First-principles data

Formula; Symmetry; System; Functional; Remark; Result; expt.
NiBF5; C2/c; S substituting for F (site 1 of 3), 1 in 20; r²SCAN+rVV10; not the ground state; "net magnetic moment of the simulation cell (spin only) 9 μB; largest local spin magnetic moment μ_spin 1.766 μB"; -
ScVAu4; P4/mmm, no. 123; -; DFT-HSE06; -; "electronic density of states near the Fermi level (within about 0.4 eV) 0.325 states/eV per atom; near-E_F spin polarization 1.40 %; largest local spin magnetic moment μ_spin 2.489 μB"; -
In4AlP2Sb3; P1, no. 1; H_{i}⁰, supercell size: 30 atoms; DFT-HSE06; -; "calculated largest spacing between adjacent energy levels near the Fermi level 0.684 eV; calculated HOMO-LUMO gap 0.000 eV"; -
Sn3S4Se2; R3, no. 146; 2D form, 3 monolayers; HSE06+D3; -; calculated minimum vertical band gap 2.022 eV; -
Fe7Ir(100) surface; I4/mmm, no. 139; film thickness 10.1 Å; DFT-HSE06; -; workfunction 4.8 eV; -
Ag2Cu7; I4/mmm, no. 139; -; MEAM (force field); doubtful: it relaxed to a cell whose proportions differ from the given one's by over 8%; lowest q = 0 optical phonon frequency ν_opt (minus sign if imaginary) 50.68 cm⁻¹; -
Sc4AgAuHgAl; C2/m, no. 12; -; PET-MAD-S 1.6 (machine-learned potential); -; bulk modulus K 83 GPa; -
InGaSe3; C2/m, no. 12; 2D form, 1-layer-thick film; HSE03; -; EA 4.7 eV; -
Ta3Nb4Fe; P4/mmm, no. 123; V_{Ta}⁰ (14-fold site), supercell size: 32 atoms; r²SCAN+rVV10; -; "electronic density of states near the Fermi level (within about 0.4 eV) 1.117 states/eV per atom; near-E_F spin polarization -0.42 %; largest local spin magnetic moment μ_spin 2.321 μB"; -
LaZnIn; C2/m, no. 12; -; DFT-r2SCAN; -; "electronic density of states near the Fermi level (within about 0.4 eV) 0.578 states/eV per atom; isotropic shear modulus μ (Hill approximation) 37.00 GPa; Hill-averaged Young's modulus 90.59 GPa; Poisson's ratio (Hill) 0.224; v_L (polycrystal) 3.872 km s⁻¹; transverse wave speed c_T in a polycrystalline solid 2.308 km s⁻¹"; -
YAg6Al4; P-6m2, no. 187; Ag_{i}⁰, 33-site supercell, all Δμ = 0 relative to the elemental phases; DFT (LDA); doubtful: it includes the strain energy of another functional's geometry; defect formation enthalpy ΔH_f 0.9 eV; -
FeCo2Ni2; I4mm, no. 107; Au_{Ni} (next to 4 Fe and 8 Ni), Au doping level: 10%; mBEEF; -; "electronic density of states near the Fermi level (within about 0.4 eV) 0.799 states/eV per atom; near-E_F spin polarization -64.27 %; net magnetic moment of the simulation cell (spin only) 38.39 μB; largest local spin magnetic moment μ_spin 2.890 μB"; -
LaCN2F; Cmcm, no. 63; Ti_{La}, 1 out of 6; DFT (LDA); doubtful: it includes the strain energy of another functional's geometry; energy of substitution 4.5 eV; -
CaPd2In7; I4/mmm, no. 139; V_{In}⁰ (10-fold site), 30-site supercell, all Δμ = 0 relative to the elemental phases; DFT-HSE06; doubtful: it includes the strain energy of another functional's geometry; defect formation enthalpy ΔH_f 2.0 eV; -
V; Im-3m; (11-20) surface, 10.7 Å film; DFT-HSE06; doubtful: it includes the strain energy of another functional's geometry; surface energy σ 2.6 J m-2; V (bcc, Im-3m): mean surface energy 2.5 J/m²
rubidium tetrabromoaurate(001) surface; P2_1/c, no. 14; film thickness 13.1 Å; DFT-HSE06; -; calculated band gap 2.5 eV; -